Relaxed structures from a DFT study of F on As's site in Al8SbAs7 (F-43m)

They can include metastable forms and reference structures, such as a clean host or a free molecule. Learned potentials proposed many of the starting structures, and made any amorphous part.

A periodic cell (Al64As55FSb8, charge +2), relaxed in r2SCAN:
128
Lattice="-11.485 0 11.485 0 11.485 11.485 -11.485 11.485 0" pbc="T T T"
As -8.664 11.479 2.82
As -0.04 2.87 2.873
As -2.891 5.735 2.872
As -8.615 5.757 2.865
As -11.469 8.634 2.856
As -5.76 8.598 2.861
Al -4.33 4.31 4.312
Al -7.182 7.169 4.314
Al -10.06 10.058 4.32
Al -12.941 12.913 4.316
As -2.891 2.871 5.738
As -5.752 5.746 5.746
As -8.6 8.632 5.73
As -2.915 8.64 5.747
As -11.491 11.492 5.738
As -8.664 14.409 5.748
As -8.613 2.864 5.759
Sb -11.45 5.761 5.761
Sb -0.075 5.772 5.774
As -14.353 8.621 5.754
Al -7.18 4.314 7.17
Al -4.332 7.179 7.181
Al -12.901 10.052 7.176
Al -7.216 10.051 7.179
Al -10.06 12.911 7.17
Al -15.738 12.968 7.228
Al -9.953 7.256 7.258
Al -13.025 15.728 7.254
As -11.471 2.853 8.636
As -5.757 2.861 8.601
As -8.6 5.728 8.634
As -2.914 5.744 8.64
As -14.354 5.753 8.622
As -11.477 8.615 8.617
As -5.764 8.615 8.613
As -0.03 8.611 8.615
As -14.353 11.474 8.608
As -8.601 11.5 8.596
As -2.916 11.482 8.589
As -11.471 14.371 8.595
As -5.76 14.367 8.632
As -8.626 17.229 8.606
Al -12.925 12.952 9.946
Al -7.217 7.181 10.049
Al -15.781 10.019 10.019
Al -9.951 9.972 9.975
Al -4.332 10.046 10.05
Al -18.669 12.926 10.028
Al -15.778 15.72 9.992
Al -10.061 4.318 10.059
Al -12.903 7.176 10.053
Al -7.182 12.914 10.061
Al -10.053 15.797 10.05
Al -12.941 18.656 10.056
As -8.662 2.819 11.479
As -11.492 5.737 11.492
As -14.353 8.607 11.477
As -8.601 8.595 11.503
As -2.913 8.587 11.484
As -17.249 11.459 11.462
Sb -11.451 11.468 11.469
As -5.749 11.483 11.483
Sb -0.073 11.454 11.457
As -14.294 14.384 11.451
As -8.615 14.363 11.471
As -2.891 14.355 11.494
As -11.486 17.236 11.476
Sb -5.757 17.227 11.487
As -8.626 20.106 11.482
Sb -17.267 17.076 11.638
Al -15.395 12.55 12.552
Al -12.94 4.313 12.915
Al -10.061 7.168 12.913
Al -18.671 10.027 12.928
Al -7.179 10.059 12.914
Al -21.573 12.95 12.95
Al -4.33 12.917 12.921
Al -12.845 15.782 12.932
Al -10.052 18.662 12.914
Al -15.736 7.226 12.971
Al -12.925 9.945 12.956
Al -9.96 12.965 12.966
Al -7.243 15.732 12.981
Al -15.779 18.721 12.994
Al -13.025 21.459 12.985
Al -18.907 15.616 13.097
As -14.294 17.262 14.33
As -8.661 5.748 14.411
As -11.472 8.592 14.375
As -5.758 8.628 14.368
As -14.294 11.451 14.387
As -8.614 11.468 14.364
As -2.89 11.491 14.358
F -18.321 14.356 14.361
As -11.437 14.357 14.355
As -5.752 14.358 14.357
Al -18.907 13.096 15.618
Al -13.026 7.252 15.732
Al -15.779 9.989 15.72
Al -7.243 12.98 15.732
Al -9.961 15.747 15.748
Al -15.737 21.485 15.745
Al -10.053 10.049 15.8
Al -12.843 12.932 15.781
Al -21.574 15.763 15.763
Al -18.668 18.685 15.788
Al -12.924 18.769 15.76
Al -15.395 16.159 16.162
Sb -17.262 11.639 17.073
As -8.625 8.605 17.232
As -11.486 11.475 17.239
Sb -5.758 11.486 17.227
As -14.293 14.325 17.264
As -17.248 17.249 17.254
Al -12.94 10.054 18.66
Al -10.051 12.913 18.663
Al -15.781 12.993 18.724
Al -18.671 15.784 18.686
Al -21.5 18.721 18.723
Al -15.782 18.694 18.694
Al -18.735 21.482 18.716
Al -12.925 15.759 18.77
As -17.25 20.098 20.101
As -20.11 22.965 20.109
Al -13.026 12.982 21.462
Al -15.736 15.743 21.487
Al -18.736 18.714 21.483
Al -21.501 21.473 21.475

A periodic cell (Al64As55FSb8), relaxed in r2SCAN:
128
Lattice="-11.485 0 11.485 0 11.485 11.485 -11.485 11.485 0" pbc="T T T"
As -8.692 11.501 2.845
As -0.056 2.871 2.872
As -2.902 5.746 2.872
As -8.61 5.762 2.866
Al -4.336 4.32 4.32
Al -7.179 7.194 4.307
Al -10.076 10.067 4.31
Al -12.95 12.912 4.315
As -2.902 2.871 5.746
As -8.616 8.638 5.73
As -11.52 11.479 5.748
As -8.692 14.38 5.728
As -8.61 2.867 5.761
Sb -11.458 5.754 5.752
As -5.768 5.752 5.752
Sb -0.103 5.782 5.783
As -2.941 8.661 5.759
Al -7.22 10.088 7.141
Al -7.179 4.307 7.193
Al -4.349 7.19 7.192
Al -12.944 10.044 7.182
Al -10.078 12.918 7.161
Al -9.969 7.254 7.254
Al -15.758 12.982 7.25
Al -13.047 15.739 7.273
As -8.614 5.731 8.637
As -17.203 8.615 8.616
As -11.501 8.613 8.614
As -5.801 8.615 8.613
As -0.021 8.613 8.614
As -14.369 11.49 8.627
As -8.617 11.499 8.591
As -2.942 11.47 8.566
As -17.246 14.355 8.644
As -11.488 14.375 8.601
As -2.938 5.756 8.661
As -20.072 11.483 8.655
Al -12.944 7.181 10.046
Al -9.969 9.974 9.974
Al -4.349 10.037 10.038
Al -7.18 12.921 10.035
Al -12.951 12.972 9.977
Al -10.029 15.804 10.02
Al -10.073 4.311 10.067
Al -7.217 7.142 10.086
Al -15.805 10.107 10.106
Al -18.664 12.937 10.117
Al -15.795 15.748 10.061
Al -12.933 18.658 10.056
Sb -0.104 11.444 11.446
As -8.691 2.845 11.5
As -11.518 5.748 11.48
As -14.369 8.628 11.491
As -8.615 8.592 11.497
As -2.941 8.566 11.473
As -20.072 8.655 11.483
Sb -11.458 11.477 11.474
As -5.769 11.476 11.476
As -14.282 14.401 11.467
As -8.611 14.362 11.466
As -2.903 14.356 11.481
Sb -5.753 17.233 11.479
As -11.432 17.258 11.454
As -17.169 11.626 11.627
Sb -17.372 16.984 11.729
Al -12.951 4.315 12.912
Al -10.075 7.162 12.918
Al -7.18 10.036 12.921
Al -18.665 10.118 12.937
Al -21.589 12.937 12.937
Al -4.337 12.909 12.908
Al -12.831 15.823 12.889
Al -10.027 18.692 12.906
Al -15.757 7.251 12.982
Al -12.95 9.978 12.972
Al -15.564 13.039 13.037
Al -9.97 12.975 12.974
Al -7.242 15.737 12.976
Al -15.795 18.65 12.966
Al -13.048 21.439 12.974
Al -18.883 15.361 13.352
As -14.28 17.245 14.313
As -11.485 20.113 14.336
As -8.692 5.729 14.381
As -17.245 8.645 14.355
As -11.489 8.6 14.374
As -14.285 11.468 14.4
As -8.611 11.467 14.362
As -2.904 11.482 14.356
F -15.91 14.357 14.355
As -11.457 14.357 14.358
As -5.748 14.358 14.356
As -17.247 20.068 14.357
Al -18.88 13.351 15.361
Al -13.048 7.274 15.742
Al -15.795 10.061 15.749
Al -7.241 12.977 15.736
Al -15.563 15.675 15.673
Al -9.968 15.74 15.739
Al -12.948 18.738 15.74
Al -15.758 21.461 15.73
Al -10.029 10.02 15.803
Al -12.831 12.888 15.823
Al -21.587 15.775 15.775
Al -18.664 18.593 15.776
Sb -17.366 11.73 16.986
As -17.166 17.084 17.085
Sb -5.756 11.479 17.234
As -14.281 14.313 17.244
As -20.073 20.058 17.227
As -14.37 20.084 17.221
As -11.43 11.455 17.258
Al -18.666 15.775 18.593
Al -15.808 18.608 18.607
Al -12.932 10.056 18.658
Al -10.026 12.908 18.693
Al -15.794 12.967 18.651
Al -12.949 15.74 18.737
Al -21.494 18.718 18.717
Al -18.724 21.462 18.733
As -11.485 14.337 20.115
As -17.248 14.358 20.067
As -20.073 17.228 20.058
As -14.37 17.222 20.084
Al -13.047 12.971 21.439
Al -15.758 15.73 21.46
Al -18.723 18.733 21.463
Al -21.494 21.48 21.48

A periodic cell (Al64As55FSb8, charge -2), relaxed in r2SCAN with forces of up to 0.12 eV/Å left:
128
Lattice="-11.485 0 11.485 0 11.485 11.485 -11.485 11.485 0" pbc="T T T"
As -5.733 2.864 2.868
As -2.859 5.727 2.869
As -11.478 8.629 2.864
As -14.345 11.489 2.888
As -8.649 11.453 2.851
Al -4.299 4.302 4.313
Al -7.168 7.172 4.306
Al -10.036 10.042 4.296
Al -12.877 12.921 4.306
As -5.738 5.732 5.739
Sb -0.04 5.761 5.749
As -8.598 8.606 5.742
As -11.463 11.471 5.748
As -14.344 14.341 5.741
As -8.609 2.864 5.751
Sb -11.461 5.746 5.761
As -14.332 8.601 5.754
Sb -17.217 11.478 5.751
As -8.67 14.377 5.838
Al -7.156 4.292 7.194
Al -4.323 7.19 7.178
Al -12.883 10.028 7.172
Al -7.191 10.042 7.17
Al -10.049 12.905 7.202
Al -9.932 7.203 7.271
Al -15.724 12.974 7.253
Al -13 15.741 7.254
As -14.323 5.738 8.62
As -2.91 5.749 8.631
As -17.222 8.615 8.606
As -11.454 8.583 8.624
As -5.769 8.589 8.634
As -0.039 8.639 8.607
As -14.327 11.455 8.604
As -8.593 11.463 8.619
As -17.221 14.339 8.636
As -11.471 14.359 8.603
As -8.638 17.246 8.623
As -8.58 5.694 8.66
Al -9.928 9.928 10.009
Al -15.773 10.002 10.02
Al -4.322 10.054 10.027
Al -7.163 12.913 10.046
Al -12.919 12.951 9.955
Al -12.942 18.673 10.046
Al -9.969 4.198 10.119
Al -12.855 7.124 10.077
Al -7.153 7.089 10.118
Al -18.721 12.943 10.085
Al -15.784 15.766 10.056
Al -10.064 15.807 10.052
As -17.238 11.395 11.391
As -14.26 14.36 11.407
As -14.345 2.873 11.492
As -11.416 5.698 11.51
As -14.322 8.582 11.47
As -8.564 8.55 11.523
As -2.899 8.619 11.47
Sb -11.444 11.448 11.471
As -5.742 11.478 11.492
As -8.614 14.357 11.47
As -11.496 17.24 11.477
As -19.941 14.421 11.597
Sb -17.335 16.968 11.764
Al -15.655 12.773 12.627
Al -12.872 4.289 12.933
Al -7.147 10.017 12.942
Al -18.671 10.057 12.919
Al -4.295 12.908 12.915
Al -21.415 13.002 12.909
Al -12.917 15.816 12.928
Al -15.75 18.665 12.936
Al -10.062 18.673 12.907
Al -9.932 7.059 12.989
Al -15.719 7.225 12.973
Al -12.942 9.956 12.975
Al -9.983 12.971 12.975
Al -7.234 15.732 12.974
Al -12.99 21.477 12.965
F -16.816 13.901 13.267
Al -18.027 15.246 13.975
As -17.231 8.606 14.337
As -11.443 8.567 14.349
As -14.355 11.491 14.303
As -11.483 14.359 14.343
As -8.616 17.235 14.345
As -8.607 11.469 14.356
As -22.917 14.348 14.366
As -19.941 17.12 14.4
As -14.316 17.265 14.361
As -17.215 20.063 14.379
Al -18.908 13.29 15.489
Al -16.049 15.94 15.622
Al -13.005 7.266 15.739
Al -15.802 10.066 15.712
Al -7.232 12.969 15.738
Al -9.986 15.732 15.734
Al -12.944 18.722 15.727
Al -15.724 21.456 15.738
Al -10.078 10.062 15.797
Al -12.978 12.973 15.776
Al -21.445 15.771 15.766
Al -18.695 18.656 15.846
Sb -17.359 11.673 17.039
As -14.476 14.452 17.099
As -14.416 8.664 17.206
As -8.641 8.65 17.242
As -11.535 11.513 17.195
As -17.237 17.306 17.322
Al -12.955 10.078 18.641
Al -15.782 13.014 18.612
Al -10.084 12.914 18.652
Al -13.021 15.709 18.658
Al -18.675 15.826 18.675
Al -21.506 18.744 18.723
Al -15.776 18.67 18.696
Al -18.735 21.489 18.734
As -14.422 11.512 20.04
As -8.632 11.499 20.09
As -17.235 14.363 20.089
As -11.498 14.37 20.08
Al -13.006 12.977 21.431
Al -15.724 15.728 21.467
Al -18.732 18.737 21.47
Al -21.502 21.498 21.471
Sb -11.517 11.512 22.96
Sb -17.23 17.231 22.956
As -20.11 20.112 22.964

A periodic cell (Al64As55FSb8, charge -1, atomic moments summing to 0.3 μB), relaxed in r2SCAN:
128
Lattice="-11.485 0 11.485 0 11.485 11.485 -11.485 11.485 0" pbc="T T T"
As -2.875 2.872 0.015
As -8.63 8.627 0.002
As -5.733 2.862 2.876
As -2.866 5.73 2.874
As -8.606 5.75 2.862
As -11.472 8.611 2.874
As -14.353 11.479 2.889
As -11.467 14.347 2.884
Al -4.304 4.304 4.316
Al -7.161 7.172 4.305
Al -10.022 10.051 4.298
Al -12.897 12.911 4.317
As -5.736 5.736 5.744
As -14.336 8.59 5.749
As -8.585 8.614 5.739
As -11.46 11.471 5.742
As -14.354 14.342 5.743
As -8.603 2.861 5.752
Sb -11.445 5.743 5.757
Sb -0.06 5.78 5.753
Sb -17.22 11.469 5.754
As -8.67 14.41 5.798
Al -7.151 4.289 7.188
Al -4.324 7.199 7.172
Al -12.88 10.023 7.164
Al -7.192 10.067 7.158
Al -10.04 12.915 7.175
Al -9.927 7.217 7.261
Al -15.721 12.962 7.251
Al -13.005 15.74 7.252
As -11.451 2.869 8.649
As -14.336 5.74 8.623
As -2.911 5.757 8.625
As -11.45 8.589 8.618
As -5.76 8.614 8.62
As -0.046 8.633 8.611
As -14.324 11.447 8.6
As -8.593 11.482 8.606
As -2.924 11.5 8.59
As -17.215 14.338 8.634
As -11.46 14.366 8.589
As -8.642 17.25 8.629
As -8.566 5.708 8.654
Al -12.907 12.946 9.939
Al -9.931 9.948 9.994
Al -15.765 9.987 10.01
Al -7.17 12.92 10.049
Al -15.763 15.759 10.042
Al -9.97 4.264 10.125
Al -12.865 7.139 10.064
Al -7.171 7.138 10.097
Al -4.322 10.047 10.051
Al -18.672 12.891 10.054
Al -10.06 15.802 10.058
Al -12.945 18.666 10.053
As -17.224 11.382 11.4
As -14.249 14.359 11.395
Sb -17.229 5.749 11.482
As -11.442 5.714 11.512
As -14.322 8.586 11.472
As -8.581 8.572 11.52
As -2.908 8.593 11.491
Sb -11.441 11.456 11.47
As -5.745 11.485 11.49
Sb -0.042 11.481 11.484
As -8.611 14.357 11.478
As -11.497 17.238 11.481
As -19.993 14.331 11.568
Sb -17.322 17.012 11.715
Al -15.703 12.84 12.63
Al -12.895 4.294 12.932
Al -7.154 10.032 12.934
Al -18.677 10.06 12.923
Al -4.305 12.905 12.924
Al -12.909 15.798 12.922
Al -10.057 18.663 12.91
Al -9.992 7.113 12.973
Al -15.721 7.232 12.977
Al -12.974 9.998 12.97
Al -21.466 12.955 12.958
Al -9.977 12.97 12.979
Al -7.229 15.728 12.979
Al -15.761 18.66 12.975
Al -12.998 21.453 12.985
F -16.897 14.022 13.118
Al -18.462 15.175 13.473
As -17.231 8.615 14.341
As -14.39 11.542 14.304
As -11.475 14.359 14.349
As -11.479 8.608 14.351
As -20.091 11.498 14.364
As -8.607 11.467 14.361
As -20.015 17.141 14.352
As -14.35 17.207 14.373
As -17.228 20.07 14.376
Al -18.823 13.39 15.482
Al -13.022 7.282 15.735
Al -15.803 10.08 15.709
Al -7.228 12.964 15.741
Al -9.972 15.73 15.732
Al -12.956 18.698 15.733
Al -15.729 21.451 15.743
Al -10.071 10.058 15.801
Al -12.944 12.953 15.776
Al -21.492 15.79 15.754
Al -15.881 15.809 15.793
Al -18.696 18.632 15.803
Sb -17.337 11.709 17.037
As -8.633 8.618 17.227
As -14.42 8.68 17.209
As -11.52 11.502 17.21
As -14.36 14.4 17.214
As -17.247 17.251 17.27
Al -12.956 10.079 18.65
Al -10.068 12.914 18.654
Al -15.768 12.996 18.661
Al -12.948 15.73 18.733
Al -18.687 15.819 18.683
Al -15.785 18.646 18.665
Al -21.511 18.741 18.727
Al -18.732 21.465 18.725
As -8.632 11.48 20.088
As -17.235 14.364 20.095
As -17.223 20.074 20.084
Al -13.004 12.979 21.461
Al -15.73 15.732 21.476
Al -18.734 18.732 21.483
Al -21.506 21.484 21.474

A periodic cell (Al64As55FSb8, charge +1, atomic moments summing to 0.3 μB), relaxed in r2SCAN:
128
Lattice="-11.485 0 11.485 0 11.485 11.485 -11.485 11.485 0" pbc="T T T"
As -8.674 11.469 2.828
As -5.732 2.87 2.873
As -0.041 2.87 2.872
As -2.89 5.741 2.875
As -8.603 5.753 2.866
As -11.469 8.625 2.858
As -5.756 8.618 2.864
Al -4.32 4.311 4.319
Al -7.172 7.174 4.312
Al -10.068 10.052 4.322
Al -12.939 12.91 4.318
As -2.886 2.867 5.746
As -8.599 8.63 5.732
As -11.501 11.482 5.746
As -8.603 2.863 5.754
As -5.749 5.744 5.751
Sb -11.448 5.752 5.753
Sb -0.068 5.773 5.776
As -14.351 8.608 5.751
As -2.91 8.642 5.751
As -8.674 14.402 5.758
Al -7.172 4.305 7.179
Al -4.325 7.178 7.183
Al -12.914 10.045 7.183
Al -7.213 10.049 7.179
Al -10.067 12.907 7.175
Al -15.736 12.97 7.243
Al -9.958 7.25 7.252
Al -13.017 15.728 7.26
As -11.473 2.856 8.624
As -14.347 5.747 8.616
As -8.598 5.729 8.631
As -2.908 5.746 8.643
As -17.209 8.612 8.617
As -11.477 8.611 8.617
As -5.761 8.613 8.613
As -0.017 8.611 8.615
As -20.09 11.481 8.629
As -14.35 11.477 8.62
As -8.6 11.497 8.598
As -2.91 11.476 8.585
As -17.237 14.346 8.622
As -11.468 14.369 8.602
As -5.757 14.363 8.61
Al -9.957 9.976 9.978
Al -4.325 10.044 10.049
Al -12.933 12.959 9.967
Al -15.757 15.717 10.014
Al -10.037 15.799 10.046
Al -10.067 4.317 10.052
Al -12.909 7.175 10.053
Al -7.212 7.179 10.05
Al -15.782 10.057 10.063
Al -18.657 12.916 10.06
Al -7.173 12.916 10.053
Al -12.927 18.654 10.057
As -8.674 2.825 11.473
As -11.496 5.736 11.492
As -20.091 8.626 11.483
As -14.347 8.613 11.481
As -8.599 8.596 11.5
As -2.908 8.582 11.48
As -17.211 11.519 11.523
Sb -11.447 11.475 11.476
As -5.749 11.477 11.484
Sb -0.069 11.451 11.455
As -14.284 14.377 11.461
As -8.603 14.361 11.475
As -2.889 14.352 11.488
As -11.463 17.239 11.473
Sb -5.746 17.229 11.483
Sb -17.273 17.077 11.635
Al -15.579 12.835 12.836
Al -12.944 4.313 12.916
Al -10.067 7.175 12.913
Al -7.172 10.048 12.922
Al -18.659 10.057 12.918
Al -4.321 12.909 12.917
Al -12.855 15.798 12.914
Al -10.037 18.666 12.913
Al -15.737 7.24 12.974
Al -12.937 9.968 12.962
Al -21.57 12.949 12.952
Al -9.963 12.974 12.975
Al -7.228 15.732 12.981
Al -15.757 18.698 12.995
Al -13.018 21.451 12.984
Al -18.917 15.622 13.091
As -14.284 17.251 14.335
As -8.673 5.754 14.404
As -11.474 8.603 14.371
As -14.288 11.462 14.382
As -8.603 11.472 14.363
As -2.886 11.483 14.361
F -18.426 14.353 14.359
As -11.453 14.357 14.357
As -17.237 20.09 14.366
Al -18.918 13.084 15.629
Al -13.019 7.258 15.734
Al -15.758 10.009 15.719
Al -7.227 12.977 15.734
Al -9.963 15.738 15.739
Al -15.736 21.47 15.742
Al -10.038 10.044 15.801
Al -12.853 12.913 15.799
Al -21.57 15.76 15.763
Al -18.658 18.654 15.797
Al -12.934 18.746 15.754
Al -15.579 15.878 15.879
Sb -17.266 11.634 17.079
As -11.463 11.471 17.243
As -17.211 17.192 17.194
As -20.092 20.084 17.232
Sb -17.231 22.964 17.233
As -14.288 14.33 17.25
Al -12.926 10.054 18.658
Al -10.037 12.911 18.669
Al -15.759 12.993 18.703
Al -18.658 15.796 18.655
Al -12.938 15.751 18.745
Al -21.486 18.721 18.724
Al -15.783 18.651 18.657
Al -18.718 21.468 18.729
As -20.091 17.229 20.087
Al -13.019 12.979 21.454
Al -15.736 15.737 21.473
Al -18.718 18.725 21.473
Al -21.486 21.473 21.475

A periodic cell (Al32As27FSb4, charge +2), relaxed in HSE06:
64
Lattice="0 11.485 0 -11.485 0 0 0 0 11.485" pbc="T T T"
As -8.587 8.604 -0.001
Sb -5.775 5.589 0.149
Al -3.891 1.064 1.05
Al -1.352 4.302 1.436
Al -10.028 7.169 1.419
Al -7.168 10.025 1.44
Al -10.039 1.449 1.452
Al -4.271 7.23 1.484
Al -1.464 9.929 1.477
Al -7.401 4.123 1.617
As -2.796 5.783 2.825
As -8.635 11.47 2.82
As -11.448 2.873 2.868
F -6.797 2.863 2.877
As -8.635 5.756 2.922
As -11.423 8.619 2.867
As -5.738 8.61 2.866
As -2.812 11.451 2.903
Al -7.397 1.606 4.133
Al -4.272 9.988 4.248
Al -1.364 1.445 4.294
Al -10.039 4.288 4.292
Al -7.163 7.196 4.303
Al -1.46 7.303 4.256
Al -10.031 10.06 4.324
Al -3.893 4.686 4.671
Sb -5.758 0.148 5.59
As -11.473 0 5.74
As -8.588 8.622 5.733
As -2.811 2.837 5.773
As -8.637 2.917 5.754
As -5.75 5.766 5.771
Sb -0.024 5.79 5.783
As -2.879 8.638 5.751
Al -10.031 1.415 7.166
Al -4.273 1.492 7.235
Al -7.168 4.298 7.198
Al -4.297 7.212 7.212
Al -7.208 10.054 7.169
Al -1.417 10.053 7.171
Al -1.463 4.262 7.295
Al -9.957 7.255 7.253
As -8.588 0.004 8.602
As -11.425 2.871 8.606
As -5.738 2.874 8.614
As -8.585 5.738 8.621
As -2.879 5.755 8.636
As -11.481 8.613 8.608
As -5.767 8.616 8.611
As -2.88 11.475 8.585
Al -1.459 1.48 9.923
Al -7.164 1.436 10.027
Al -4.27 4.256 9.993
Al -1.416 7.176 10.049
Al -9.96 9.97 9.967
Al -4.295 10.014 10.012
Al -10.028 4.319 10.055
Al -7.204 7.17 10.054
As -2.796 2.914 11.439
Sb -0.023 11.439 11.437
As -8.633 2.817 11.469
As -11.461 5.75 11.473
As -2.88 8.588 11.47
As -5.751 11.453 11.457

A periodic cell (Al32As27FSb4, charge +1, net moment 1 μB), relaxed in HSE06 with forces of up to 0.13 eV/Å left:
64
Lattice="0 11.485 0 -11.485 0 0 0 0 11.485" pbc="T T T"
As -5.72 0.024 0.024
As -8.572 8.609 -0.001
Sb -5.783 5.599 0.135
Al -4.095 1.349 1.326
Al -1.369 4.318 1.42
Al -10.021 7.176 1.419
Al -7.154 10.049 1.436
Al -10.044 1.449 1.459
Al -4.263 7.215 1.479
Al -1.473 9.945 1.471
Al -7.371 4.12 1.613
As -2.797 5.779 2.831
As -8.646 11.46 2.834
F -6.864 2.848 2.884
As -11.466 2.871 2.865
As -8.632 5.747 2.911
As -11.44 8.613 2.864
As -5.735 8.608 2.863
As -2.809 11.462 2.889
Al -7.399 1.586 4.154
Al -4.264 10.005 4.236
Al -1.378 1.427 4.311
Al -10.043 4.28 4.285
Al -7.153 7.174 4.305
Al -1.474 7.284 4.258
Al -10.037 10.039 4.323
Al -4.097 4.41 4.387
Sb -5.758 0.144 5.594
As -5.719 5.714 5.714
As -8.575 8.617 5.734
As -2.887 8.64 5.744
As -11.461 11.474 5.75
As -2.809 2.849 5.76
As -8.647 2.907 5.763
Sb -0.019 5.787 5.778
Al -10.037 1.416 7.183
Al -4.262 1.5 7.217
Al -7.154 4.303 7.175
Al -9.954 7.248 7.246
Al -4.298 7.176 7.172
Al -7.191 10.05 7.171
Al -1.424 10.05 7.172
Al -1.473 4.266 7.275
As -8.576 0.003 8.604
As -11.44 2.874 8.608
As -5.734 2.873 8.613
As -8.573 5.738 8.614
As -2.881 5.754 8.632
As -11.472 8.615 8.607
As -5.739 8.619 8.603
As -2.886 11.479 8.584
Al -1.471 1.478 9.939
Al -7.153 1.431 10.047
Al -10.022 4.319 10.047
Al -4.262 4.256 10.005
Al -7.189 7.182 10.04
Al -1.415 7.177 10.045
Al -9.953 9.976 9.974
Al -4.298 10.051 10.047
As -2.796 2.907 11.444
Sb -0.019 11.442 11.436
As -8.634 2.822 11.474
As -11.448 5.756 11.467
As -2.882 8.589 11.468

A periodic cell (Al32As27FSb4), relaxed in HSE06 with forces of up to 0.11 eV/Å left:
64
Lattice="0 11.485 0 -11.485 0 0 0 0 11.485" pbc="T T T"
As -8.666 2.84 0.013
As -8.577 8.623 0.018
As -2.942 8.57 0.003
As -5.693 0.125 0.135
Sb -5.921 5.496 0.247
Al -1.372 4.334 1.409
Al -10.036 7.179 1.432
Al -10.06 1.434 1.46
Al -4.335 7.163 1.48
Al -1.527 9.932 1.488
Al -7.171 10.09 1.461
Al -4.097 1.546 1.551
Al -7.395 3.853 1.89
As -2.818 5.768 2.83
F -4.441 2.874 2.867
As -0.004 2.867 2.875
As -8.666 5.73 2.902
As -11.48 8.605 2.877
As -5.764 8.605 2.876
As -8.665 11.476 2.863
As -2.827 11.455 2.924
Al -7.382 1.852 3.89
Al -4.098 4.19 4.196
Al -1.372 1.398 4.344
Al -10.059 4.283 4.307
Al -7.172 7.123 4.298
Al -1.523 7.281 4.27
Al -10.04 10.03 4.324
Al -4.334 10.04 4.27
Sb -5.896 0.223 5.518
As -5.693 5.605 5.618
As -8.666 2.879 5.75
As -8.575 8.598 5.737
As -2.827 2.818 5.771
Sb -0.061 5.784 5.801
As -2.942 8.645 5.753
As -11.458 11.448 5.78
Al -7.172 4.281 7.137
Al -4.345 7.133 7.148
Al -10.039 1.419 7.198
Al -4.334 1.471 7.186
Al -1.46 10.041 7.185
Al -7.2 10.062 7.164
Al -1.527 4.255 7.293
Al -9.968 7.247 7.255
As -8.575 0.003 8.629
As -11.482 2.865 8.622
As -5.763 2.866 8.622
As -8.578 5.725 8.603
As -5.769 8.601 8.626
As -0.015 8.608 8.619
As -2.941 11.473 8.581
As -2.942 5.738 8.657
Al -1.523 1.47 9.946
Al -10.035 4.308 10.046
Al -9.968 9.971 9.98
Al -7.173 1.444 10.102
Al -4.336 4.263 10.065
Al -7.212 7.142 10.084
Al -1.464 7.175 10.051
Al -4.345 10.079 10.094
Sb -0.062 11.425 11.444
As -2.817 2.912 11.458
As -11.456 5.771 11.454

A periodic cell (Al32As27FSb4, charge -1, net moment 1 μB), relaxed in HSE06 with forces of up to 0.20 eV/Å left:
64
Lattice="0 11.485 0 -11.485 0 0 0 0 11.485" pbc="T T T"
As -11.459 5.741 0.028
As -8.612 8.607 0.032
As -8.462 2.906 0.152
Sb -5.854 5.546 0.237
Al -4.198 1.33 1.141
Al -9.973 1.504 1.471
Al -1.421 4.322 1.458
Al -9.994 7.125 1.488
Al -4.282 7.206 1.468
Al -1.496 9.987 1.484
Al -7.185 10.058 1.461
F -5.406 2.47 1.732
Al -6.829 3.762 2.151
As -2.899 0.045 2.83
As -8.621 0.026 2.883
As -11.468 2.892 2.881
As -8.514 5.676 2.884
As -2.89 5.752 2.878
As -11.474 8.611 2.875
As -5.758 8.611 2.881
Al -7.352 1.849 4.068
Al -4.533 4.393 4.213
Al -1.535 7.275 4.25
Al -4.323 10.071 4.233
Al -1.475 1.494 4.291
Al -10.004 4.324 4.277
Al -7.233 7.196 4.337
Al -10.069 10.088 4.304
Sb -5.854 0.198 5.587
As -0.037 0.043 5.723
As -2.971 2.943 5.662
As -2.93 8.675 5.729
As -8.686 2.936 5.818
As -5.795 5.803 5.798
Sb -0.045 5.798 5.767
As -8.643 8.663 5.76
Al -10.083 1.448 7.186
Al -4.295 1.526 7.183
Al -7.203 4.335 7.223
Al -1.545 4.266 7.223
Al -4.324 7.204 7.189
Al -7.223 10.077 7.186
Al -1.449 10.074 7.153
Al -9.993 7.254 7.268
As -8.627 0.024 8.615
As -2.905 0.013 8.566
As -11.464 2.915 8.614
As -5.754 2.885 8.633
As -2.899 5.766 8.636
As -5.787 8.595 8.614
As -0.023 8.636 8.62
As -8.623 5.754 8.675
Al -1.463 1.49 9.921
Al -4.299 4.296 10.045
Al -9.982 9.987 10.001
Al -4.306 10.001 9.991
Al -7.203 1.45 10.08
Al -7.203 7.155 10.115
Al -1.418 7.165 10.068
Al -9.977 4.275 10.156
As -2.782 2.903 11.403
As -5.754 11.393 11.396
Sb -0.008 0.008 11.47
As -2.88 8.601 11.471
